DFT results

Within HISS, Rh at the Hf position in ordered Hf₀.₅Zr₀.₅O₂ (Pc) (total magnetization (μB): 0 for q = -1, 1 for q = -2) (remark: the host also self-traps holes; such values missed their lab check) is found to have a spectral width of the emission at T = 0 K (h⁺ capture, initial q = -2) of 0.56 eV.
the gas-phase abstraction Ru(MeCp)2 + NH2 → Ru(cyclo[C(CH2)CHCHCHCH])(MeCp) + NH3 was studied in PBE0-D3(BJ)//ωB97X-D3(BJ) (remark: the same calculation in ωB97M-V missed its lab check on transition metals' reaction enthalpies), where its enthalpy change from reactants to products at 298 K equals -60.7 kJ mol⁻¹.
The reaction OH* + H* → H2O(g) (recombinative desorption) at an adatom and the nearest rest atom (N-H and Ga-OH) on otherwise H-covered GaN(0001)-2×2 with N adatoms (1.05 nm² cell) was studied in ωB97M-V//r²SCAN+rVV10 (remark: r2SCAN+rVV10 missed its lab check on barriers; the saddle may be that of another motion), where its activation energy barrier (E_a) equals 2.72 eV.
Cu at the Y position in cubic yttria (charge +1, spin 1/2, on the Y site with 6 O at a mean 2.28 Å, about C1 symmetry, nucleus: O with 4 Y at 2.28 to 2.37 Å, 2.7 Å from the atom with the most spin) was studied in r²SCAN on HSE06 geometries (remark: in a test radical the isotropic part was over 25% off the all-electron value), where its isotropic hyperfine interaction with the oxygen-17 nucleus equals -28.3 MHz and its anisotropic part b of the ¹⁷O hyperfine interaction (A∥ = a_iso + 2b) equals -23.8 MHz.
An N atom (bonded to 1 N at 1.40 Å and 4 Ti at 1.99 to 2.15 Å; 2.4 Å from the defect's centre; 0.4 Å into the electrode from the electrode's outer plane) at interstitial F (2.3 Å into the electrode from the electrode's outer plane) in a stack of TiN(001)/HfO₂(010)/TiN(001) heterostructure with HfO₂ in the monoclinic phase was studied in PBEsol ΔSCF on r²SCAN geometries (remark: atoms' shifts narrowly missed their lab check; one small model of the interface; the stack has a lower, rebuilt form; includes a wider rearrangement of the stack; atoms move off their sites), where its N 1s BE shift vs. the same atom without the defect equals 1.00 eV, its N 1s core-level shift in the initial-state approximation, with respect to the same atom in the absence of the defect equals 0.69 eV and its final-state (screening) contribution to the N 1s binding energy shift relative to the same atom in the defect-free structure equals 0.31 eV.
A defect pair of substitutional Zn and a Cr interstitial in silicon (charge -1, spin 5/2, about C3v symmetry, nucleus: Si with 3 Si at 2.34 to 2.38 Å, 1 Zn at 2.45 Å and 1 Cr at 2.68 Å, 2.68 Å from the atom with the most spin, mean of 3 alike) was studied in r²SCAN on HSE06 geometries, where its net spin within the atom's Voronoi cell equals 0.059 electrons.
Within DD-r²SCAN, Au at the Zn position in zinc-blende ZnS (total magnetization (μB): 2 for q = +1, 1 for q = 0) (remark: such barriers missed their lab check, and real ones can be far lower) is found to have a hole capture barrier from Marcus theory (initial charge state 0) of 0.03 eV.
An O atom (in C3H7O2V; bonded to C and V; accepting an H bond from O) of the adsorbed product of the step O-H* + O-VO(OiPr)2* → (O)2VO(OiPr)* + iPrOH (earlier: VO(OiPr)3 binds at O-H and loses OiPr as iPrOH) on OH-terminated amorphous SiO₂ (4.1 OH nm⁻²) (surface coverage 0.69 nm⁻²) was studied in HSE06 ΔSCF on r²SCAN+rVV10 geometries (remark: its lab check passed, but had no case like this; one small patch, and a learned potential made the glass; the surface is metastable, as it has a lower form; the product may have lower forms), where its O 1s binding energy (referenced to the vacuum level of the adsorbate-free surface, calibrated to one measured line) equals 538.00 eV and its oxygen 1s core-electron binding energy shift (ΔCEBE) from the same level in the substrate equals -0.17 eV.
the reaction of GeCl₄ with H₂O₂ to form GeCl₃OOH and HCl in the gas phase was studied in r²SCAN-D4//ωB97X-D3(BJ), where its enthalpy change from reactants to products at 298 K equals 24.4 kJ mol⁻¹.
the Cl dopant at the O site of amorphous Ga-Zn-O with cation ratio Ga:Zn = 2:1 (O site, first coordination shell in the undefected structure: 2 Ga (1.82, 1.84 Å) + 1 Zn (1.95 Å)) was studied in HSE06 (relaxed in HSE06) (remark: a learned potential made the glass; not checked against measurements; one site in one model), where its V_O filling energy per ½Cl₂ (charge 0 vacant, +1 occupied, ε_F at the CBM, negative if energy is released) equals -1.05 eV and its V_O filling energy per ½Cl₂ (charge +2 vacant, +1 occupied, ε_F at the CBM, negative if energy is released) equals -2.25 eV.
Within DFT (r2SCAN), an O atom (bonded to 3 Ga and 1 Zn; to 2 Ga and 1 Zn without the defect; 2.94 Å from the defect) at an O vacancy with one H 2.5 Å away (charge -1; as H on metal; the missing O was bonded to 2 Ga and 1 Zn; the metals nearest to the vacant site are Ga at 1.4 Å, Zn at 1.6 Å, Ga at 2.9 Å, Ga at 3.4 Å and Zn at 3.4 Å) in In-Ga-Zn oxide (amorphous, 2:3:1 metal atomic ratio) (remark: such values missed their lab check; a learned potential made the glass; metals trap two of the electrons, and in HSE06 such forms are almost never as stable as charge +1) is found to have a ¹⁷O QCC (C_Q) of 2.05 MHz and an EFG asymmetry parameter η of 0.54.
the gas-phase ligand exchange InF3 + Ga(CH3)3 → In(CH3)F2 + Ga(CH3)2F was studied in collision theory for hard spheres 5 Å across (remark: not checked against measurements; no saddle was found, and the real rate may be far lower; one step's saddle wasn't found in DFT; the pair may be trapped as a complex), where its upper bound on log10(k_∞/cm³ molecule⁻¹ s⁻¹) at 100 °C equals -9.6, its upper bound on log10(k_∞/cm³ molecule⁻¹ s⁻¹) at 200 °C equals -9.5, its upper bound on log10(k_∞/cm³ molecule⁻¹ s⁻¹) at 300 °C equals -9.5 and its upper bound on log10(k_∞/cm³ molecule⁻¹ s⁻¹) at 400 °C equals -9.4.
Cleavage fracture on (100) planes in tetragonal stannic oxide (P4₂/mnm) (rutile-type, interlayer spacing 0.53 Å at the cleavage plane, O as the top layer of each surface) was studied in DFT (r2SCAN) (remark: on a k-mesh that may miss the band edges), where its theoretical energy gap E_g with the separation across the cleavage plane rigidly increased by 1.05 Å equals 1.57 eV, its theoretical energy gap E_g with the separation across the cleavage plane rigidly increased by 1.4 Å equals 1.60 eV, its theoretical energy gap E_g with the separation across the cleavage plane rigidly increased by 1.9 Å equals 1.60 eV, its theoretical energy gap E_g with the separation across the cleavage plane rigidly increased by 2.6 Å equals 1.66 eV and its theoretical energy gap E_g with the separation across the cleavage plane rigidly increased by 3.6 Å equals 1.71 eV.
A defect pair of Lu at the Hf position and a Cu interstitial in monoclinic hafnia (P2₁/c) (charge +1, spin 1/2, about C1 symmetry, nucleus: Cu with 4 O at 1.90 to 1.92 Å and 2 Hf at 2.55 Å, part of the defect and with the most spin) was studied in PBEsol on HSE06 geometries, where its net spin within the atom's Voronoi cell equals 0.506 electrons.
Within DFT (r2SCAN), decohesion at a (100) layer of interstitial hydrogen atoms in cubic molybdenum (Im-3m) (hydrogen sheet concentration 2.52/nm², equivalent to 1 in every 4 primitive planar cells, neutral supercell, split at an interlayer distance of 1.58 Å) (remark: r2SCAN probably overstates the clean faces' magnetism) is found to have a maximum local magnetic moment at a rigid opening of 2.2 Å of 0.56 μ_B and a largest magnetic moment on any atom after complete rigid separation of 0.68 μ_B.
Within DFT (r2SCAN), O at an interstitial site in amorphous In-Ga-Zn oxide (In:Ga:Zn = 1:2:1 at. ratio) (mean of the values at the individual sites) (remark: a learned potential made the glass; not checked against measurements; it may sooner change its charge at most sites; a lower hop is often missed) is found to have a lowest single-hop barrier (charge 0, the O-O bond passes to another pair of O) of 1.13 eV.
Within DFT-PBEsol, In_4 on bare Ge(100)-p(2×2) featuring buckled surface dimers, no passivation (adsorption only, no surface reaction) (remark: the same calculation in r2SCAN+rVV10 missed its lab check; may include a change of the surface itself) is found to have a heaped or upright minus flat-lying energy difference of 1.32 eV.
perovskite BaTiO₃ with 2 K on the Ba site and 1 O vacancy in 8 formula units (minimum-energy configuration among those sampled, fully optimized, Cm symmetry, a ≤ b ≤ c in pseudocubic notation) was studied in PBEsol on r²SCAN+rVV10 geometries (remark: this method missed its lab check), where its optical relative permittivity parallel to a equals 5.83, its high-frequency relative permittivity ε_∞ in the b direction equals 5.83 and its optical permittivity ε_∞ along c equals 5.32.
Within r²SCAN+rVV10, holmium-doped ZrO₂, monoclinic P21/c polymorph, 18.8% cation-site substitution, 4.69% of O sites vacant as compensation (zero external stress, random alloy modelled by one Zr₂₆Ho₆O₆₁ SQS) (remark: not checked against measurements; the polar phase is strongly distorted; a more distorted form of the stress-free polar phase is lower) is found to have a ΔE relative to the polar Pca2_1 phase of -7.8 meV per formula unit.
ZrO₂:Sn (Pca2₁, Sn on 6.25% of cation sites) (film constrained in plane to the (001) net of the polar phase, biaxially strained by -2%, own lowest-energy orientation, alloy modeled by one Zr₃₀Sn₂O₆₄ SQS) was studied in HSE06 on r²SCAN+rVV10 geometries (remark: not checked against measurements), where its highest occupied electronic level measured from that of the polar Pca2_1 film, with energies lined up at the anions equals -0.03 eV and its conduction-band-minimum shift from the polar Pca21 film's value, anion-aligned equals -0.12 eV.
Substitutional Ba in cubic carbon (Fd-3m) (in the q = -2 charge state) was studied in DFT (r2SCAN), where its Ba-C bond length (4 nearest C atoms) equals 2.11 angstrom and its stretching force constant between barium and each of its 4 nearest carbon atoms equals 19.7 eV/Å².
Rh diffusion via vacancies in cubic cobalt disilicide (Fm-3m) (Rh substituting for Si together with an Si vacancy as the initial state, whose lowest-energy solute-vacancy complex places Rh on an Co site) was studied in DFT (r2SCAN) (remark: not checked against measurements; an upper bound; a lower path may be missing; activation energies built on it missed their lab check), where its barrier to long-range 3D migration equals 1.95 eV and its highest saddle-point energy for solute jumps, relative to the most stable solute–vacancy pair equals 1.78 eV.
Within ωB97M-V//ωB97X-D3(BJ), gaseous MnCp(CO)2(OH2)⁺ (cation of: aquadicarbonyl(cyclopentadienyl)manganese) is found to have a 2S+1 (ground state) of 2.
polar orthorhombic (Pca21) HfO2 with Mg on 3.12% of the cation sites and Ta on 6.25% of the cation sites (stress-free, one quasi-random Hf29Ta2MgO64 cell, uniform polarization reversal through the tetragonal structure) was studied in DFT (r2SCAN) (remark: the same calculation in r2SCAN+rVV10 missed its lab check; real films switch at far lower fields), where its intrinsic coercive field from the maximum slope of the switching path, forward equals 15.9 MV/cm and its intrinsic switching field from the maximum slope of the energy path, backward equals 16.7 MV/cm.